Calculated properties

[r2SCAN+rVV10] ScNi2Te3 [P21/m]: Ni 3d projected DOS at the Fermi level (states/eV per Ni atom) = 0.99, Sc 3d projected DOS at the Fermi level (states/eV per Sc atom) = 0.40, Te 5s projected DOS at the Fermi level (states/eV per Te atom) = 0.012, Te 5p projected DOS at the Fermi level (states/eV per Te atom) = 0.47
[r²SCAN] Yb2Ni3B6 [Cmmm]: Yb 5d projected DOS at the Fermi level (states/eV per Yb atom) = 0.20, Yb 4f projected DOS at the Fermi level (states/eV per Yb atom) = 3.44, Ni 3d projected DOS at the Fermi level (states/eV per Ni atom) = 0.43, B 2p projected DOS at the Fermi level (states/eV per B atom) = 0.16
[r2SCAN+rVV10] NbW2Se2S4 [R3m]: Nb 4d projected DOS at the Fermi level (states/eV per Nb atom) = 0.27, W 5d projected DOS at the Fermi level (states/eV per W atom) = 0.034, Se 4p projected DOS at the Fermi level (states/eV per Se atom) = 0.050, S 3p projected DOS at the Fermi level (states/eV per S atom) = 0.009
[r²SCAN] Sn3Pt2PdY3 [P-62m]: Y 4d projected DOS at the Fermi level (states/eV per Y atom) = 0.36, Pd 4d projected DOS at the Fermi level (states/eV per Pd atom) = 0.14, Pt 5d projected DOS at the Fermi level (states/eV per Pt atom) = 0.15, Sn 5s projected DOS at the Fermi level (states/eV per Sn atom) = 0.036, Sn 5p projected DOS at the Fermi level (states/eV per Sn atom) = 0.20
[r²SCAN] PdFe2Sc6 [Immm]: Sc 3d projected DOS at the Fermi level (states/eV per Sc atom) = 0.89, Fe 3d projected DOS at the Fermi level (states/eV per Fe atom) = 0.61, Pd 4d projected DOS at the Fermi level (states/eV per Pd atom) = 0.14
[r²SCAN] Zn2NiZr [Cmcm]: Zr 4d projected DOS at the Fermi level (states/eV per Zr atom) = 1.20, Ni 3d projected DOS at the Fermi level (states/eV per Ni atom) = 0.38, Zn 3d projected DOS at the Fermi level (states/eV per Zn atom) = 0.017
[r²SCAN] RuZrBa3O7 [I4mm]: Ba 5d projected DOS at the Fermi level (states/eV per Ba atom) = 0.019, Zr 4d projected DOS at the Fermi level (states/eV per Zr atom) = 0.014, Ru 4d projected DOS at the Fermi level (states/eV per Ru atom) = 1.09, O 2p projected DOS at the Fermi level (states/eV per O atom) = 0.066
[r²SCAN] IrMgGd4 [F-43m]: Gd 5d projected DOS at the Fermi level (states/eV per Gd atom) = 0.70, Gd 4f projected DOS at the Fermi level (states/eV per Gd atom) = 0.022, Ir 5d projected DOS at the Fermi level (states/eV per Ir atom) = 0.14
[r²SCAN] SnAgPr [P63mc]: Pr 5d projected DOS at the Fermi level (states/eV per Pr atom) = 0.27, Ag 4d projected DOS at the Fermi level (states/eV per Ag atom) = 0.023, Sn 5s projected DOS at the Fermi level (states/eV per Sn atom) = 0.002, Sn 5p projected DOS at the Fermi level (states/eV per Sn atom) = 0.072
[r²SCAN] NbSi [P213]: Nb 4d projected DOS at the Fermi level (states/eV per Nb atom) = 0.58, Si 3p projected DOS at the Fermi level (states/eV per Si atom) = 0.19
[r²SCAN] Ta15Ba2O32 [R-3]: Ba 5d projected DOS at the Fermi level (states/eV per Ba atom) = 0.023, Ta 5d projected DOS at the Fermi level (states/eV per Ta atom) = 0.54, O 2p projected DOS at the Fermi level (states/eV per O atom) = 0.049
[r2SCAN+rVV10] Bi6PtPd2 [P-31m]: Pd 4d projected DOS at the Fermi level (states/eV per Pd atom) = 0.20, Pt 5d projected DOS at the Fermi level (states/eV per Pt atom) = 0.25, Bi 6s projected DOS at the Fermi level (states/eV per Bi atom) = 0.043, Bi 6p projected DOS at the Fermi level (states/eV per Bi atom) = 0.53